- TiSiO4 in I41/amd: HSE06 hybrid DFT formation energy -2.91 eV/atom
- ErCsS2 in R-3m: HSEsol (remark: 4f levels left out) calculated electronic band gap 2.87 eV
- InTeS in P21/c: r2SCAN+rVV10 bulk elastic modulus 37 GPa
- In4RhCa in Pmma: r2SCAN meta-GGA atomic volume 23.0 Å³/atom
- Mg2SiSe4 in Pnma, (121) slab: r2SCAN meta-GGA E_surf 0.43 J m⁻²
- chalcopyrite GaCuS2, temperature: 300, mass of: Ga, mass: 27.0: Boltzmann equation in r2SCAN, with Ga's mass set to 27 Tr(κ_ph)/3 at T = 300 K from the phonon Boltzmann equation at the r2SCAN level, with one atomic species assigned a different mass 7.74 W/(m K), largest eigenvalue of κ_lat (r2SCAN, phonon BTE, T = 300 K, one element's mass altered) 8.32 W/(m K), minimum over directions of the lattice thermal conductivity κ_l at 300 K from r2SCAN Boltzmann transport with mass substitution on one element 7.45 W/(m K), ratio of maximum to minimum directional lattice thermal conductivity at 300 K from the Boltzmann transport equation with r2SCAN and an altered atomic mass for one element 1.12, direction-averaged κ_L at 300 K without isotope scattering (r2SCAN phonon BTE, modified atomic mass for one element) 7.77 W/(m K), average phonon linewidth-to-frequency ratio at 300 K from the r2SCAN Boltzmann transport equation with the mass of one element modified 2.31 %
- schafarzikite-type ZnSb2O4: r2SCAN meta-GGA ε(0) 10.8
- Ca5Al2Bi6 in Pbam, (130) surface: r2SCAN+rVV10 WF 4.10 eV
- HfMgN2 in R-3m: r2SCAN meta-GGA clamped-ion dielectric permittivity ε(∞) 7.19, minimum optical phonon frequency at q = 0 157 cm^-1, frequency of the highest optical mode at the Γ point (LO–TO splitting included) 676 cm^-1, average polar-mode frequency ⟨ω⟩ 219 cm^-1
- Na2MgGeO4 in Pc, (10-1) surface: r2SCAN meta-GGA E_surf 0.98 J m⁻²
- ordered MgTe0.5Se0.5 in R3m: r2SCAN meta-GGA lattice thermal conductivity along the most conductive direction at 300 K (BTE, r2SCAN) 14.13 W/(m K)
- CdAg2GeS4 in I-4: HSE06 hybrid DFT calculated smallest direct band-gap energy E_g,dir 1.96 eV; vs lab value: CdAg2GeS4 (orthorhombic, Pna2_1, Pna21): band gap = 2.32 eV
- ordered Sc0.25In0.75N in Cm, (10-1) slab: r2SCAN meta-GGA E_surf 1.50 J m⁻²
- Nb4SnC2 in Cmcm: r2SCAN meta-GGA atomic volume 14.9 Å³/atom
- Sn3Mn in P-1: r2SCAN meta-GGA bulk elastic modulus 45 GPa
- Sc6MnBi2 in P-62m, (10-10) surface, no spin: DFT (PBEsol) WF 3.34 eV